We ran r2SCAN-L on tetragonal FeNi5 (P4/mmm) and found that its atomic volume is 10.8 Å^3/atom.